Simulation summary

Calculations on hexagonal Hf2Co3Si (P6_3/mmc, #194) with GGA-PBEsol yield a c33 of 379.2 GPa, a c44 of 62.82 GPa, a ν_VRH of 0.295, a polycrystalline longitudinal elastic wave velocity v_l of 5.398 km/s, a transverse acoustic velocity v_T in polycrystalline form of 2.910 km/s and a Debye temperature derived from elastic moduli of 409.3 K.
With HSE, we obtain for CaInBr3 (R3m) a c33 of 23.07 GPa, a c44 of 11.29 GPa, a ν_VRH of 0.292, a polycrystalline longitudinal elastic wave velocity v_l of 2.836 km/s, a transverse acoustic velocity v_T in polycrystalline form of 1.536 km/s and a Debye temperature derived from elastic moduli of 151.6 K.
Calculations on rhombohedral Pd3Se2 (R32, #155) with rev-vdW-DF2 yield a c33 of 146.4 GPa, a c44 of 28.98 GPa, a ν_VRH of 0.359, a polycrystalline longitudinal elastic wave velocity v_l of 4.045 km/s, a transverse acoustic velocity v_T in polycrystalline form of 1.895 km/s and a Debye temperature derived from elastic moduli of 237.2 K.
With GGA-PBEsol, we obtain for hexagonal Y2CuAgO4 (P-6m2, #187) a c33 of 277.6 GPa, a c44 of 11.48 GPa and a ν_VRH of 0.377.
Calculations on trigonal CsK2I3 (P-3m1, #164) with vdW-DF-cx yield a c33 of 15.33 GPa, a c44 of 10.67 GPa, a ν_VRH of 0.296, a polycrystalline longitudinal elastic wave velocity v_l of 2.349 km/s, a transverse acoustic velocity v_T in polycrystalline form of 1.264 km/s and a Debye temperature derived from elastic moduli of 115.8 K.
Calculations on rhombohedral Li2SiTeO6 (R3, #146) with PBE0+SOC yield a c33 of 102.5 GPa, a c44 of 10.11 GPa and a ν_VRH of 0.305.
Calculations on hexagonal ZrNbGaC (P-6m2, #187) with r²SCAN yield a c33 of 261.7 GPa, a c44 of 117.4 GPa, a ν_VRH of 0.245, a polycrystalline longitudinal elastic wave velocity v_l of 6.471 km/s, a transverse acoustic velocity v_T in polycrystalline form of 3.759 km/s and a Debye temperature derived from elastic moduli of 497.4 K.
With HSE, we obtain for rhombohedral Sc4NiPd2Zn (R-3m, #166) a c33 of 163.0 GPa, a c44 of 21.92 GPa, a ν_VRH of 0.372, a polycrystalline longitudinal elastic wave velocity v_l of 4.874 km/s, a transverse acoustic velocity v_T in polycrystalline form of 2.198 km/s and a Debye temperature derived from elastic moduli of 283.2 K.
With r²SCAN, we obtain for tetragonal Pt2AgCu3 (P4/mmm, #123) a c33 of 185.2 GPa, a c44 of 90.71 GPa, a ν_VRH of 0.356, a polycrystalline longitudinal elastic wave velocity v_l of 4.256 km/s, a transverse acoustic velocity v_T in polycrystalline form of 2.014 km/s and a Debye temperature derived from elastic moduli of 281.7 K.
Calculations on W2RuPt9 (P4/mmm) with HSE yield a c33 of 384.0 GPa, a c44 of 133.0 GPa, a ν_VRH of 0.341, a polycrystalline longitudinal elastic wave velocity v_l of 4.573 km/s, a transverse acoustic velocity v_T in polycrystalline form of 2.248 km/s and a Debye temperature derived from elastic moduli of 304.5 K.
With r²SCAN, we obtain for tetragonal CaTa2O6 (P4/mmm, #123) (in the SrTa2O6 lattice) a c33 of 418.0 GPa, a c44 of 62.99 GPa, a ν_VRH of 0.287, a polycrystalline longitudinal elastic wave velocity v_l of 7.056 km/s, a transverse acoustic velocity v_T in polycrystalline form of 3.855 km/s and a Debye temperature derived from elastic moduli of 534.2 K.
With GGA-PBEsol, we obtain for rhombohedral Li2SnF6 (R3, #146) a c33 of 54.95 GPa, a c44 of 16.69 GPa, a ν_VRH of 0.253, a polycrystalline longitudinal elastic wave velocity v_l of 4.032 km/s, a transverse acoustic velocity v_T in polycrystalline form of 2.319 km/s and a Debye temperature derived from elastic moduli of 334.9 K.